First-principles data

harmonic transition-state theory on RPBE//rev-vdW-DF2 predicts that the reaction Ru(PhEt)(chd)* → Ru(cyclo[CH2CHCHCHCHCH])(PhEt)* + H* on Ru(0001) precovered with 1.3 PhEt per nm² (1.59 nm² cell, PhEt: ethylbenzene, chd: 1,3-cyclohexadiene) (remark: may be too fast, as any rise to the separated fragments isn't counted; the reactant is unbound in this method, so this means little) has a log10 k_fwd (s⁻¹) at 200 °C of 8.1, a log10 k_fwd (s⁻¹) at 300 °C of 9.0 and a log10 k_fwd (s⁻¹) at 400 °C of 9.6. harmonic transition-state theory on RPBE//rev-vdW-DF2 predicts that scission of surface-bound Al(CH3)3I into surface-bound Al(CH3)2I and CH3 on Mo(110) (remark: an adsorbate has partly split; a pose with a barely broken bond is lower; a reactant or product has no intact minimum; further bonds break past the saddle) has a log10 k_fwd (s⁻¹) at 200 °C of 8.8, a log10 k_fwd (s⁻¹) at 300 °C of 9.4 and a log10 k_fwd (s⁻¹) at 400 °C of 9.9.